Computed values

| Formula | Symmetry | System | Theory | Result |
|---|---|---|---|---|
| BeO (beryllium oxide) | I4/m, no. 87 | biaxially strained by +3% in the (001) plane | DFT (r2SCAN) | energy relative to the unstrained cell 16.30 meV/atom; mean in-plane stress, positive in tension 10.75 GPa |
| Fr2NbOF5 | I4mm | -3% uniaxial strain along [100] | DFT-PBEsol | energy relative to the unstrained cell 0.850 meV/atom; uniaxial stress, positive in tension -0.401 GPa |
| Hg3In3As2PSe3 | Cm | +1.5% biaxial strain in the (010) plane | DFT (r2SCAN) | energy relative to the unstrained cell 3.684 meV/atom; mean in-plane stress, positive in tension 1.404 GPa |
| Mn2N (manganese nitride) | P63/mmc, no. 194 | +3.6% (0001) biaxial strain, out-of-plane dimension fixed | MACE-MPA-0 (machine-learned potential) | energy relative to the unstrained cell 26.53 meV/atom; mean in-plane stress, positive in tension 11.94 GPa |
| Hg2Zn4S5Se | R3m, no. 160 | +2% (0001) biaxial strain, out-of-plane dimension fixed | DFT (r2SCAN) | energy relative to the unstrained cell 7.911 meV/atom; mean in-plane stress, positive in tension 2.745 GPa |
| Mg3CdO4 (magnesium cadmium oxide) | Pmmm, no. 47 | uniaxially strained by +0.75% along [100] | DFT-PBEsol | energy relative to the unstrained cell 0.437 meV/atom; uniaxial stress, positive in tension 1.783 GPa |
| Sr4SbTe2Cl | I4/mmm, no. 139 | biaxially strained by -2.4% in the (100) plane | TM | energy relative to the unstrained cell 12.45 meV/atom; mean in-plane stress, positive in tension -2.441 GPa |
| α-cristobalite SiO2 | P41212, no. 92 | biaxially strained by -1% in the (110) plane | PET-MAD-S 1.6 (machine-learned potential) | energy relative to the unstrained cell 0.452 meV/atom; mean in-plane stress, positive in tension -0.492 GPa |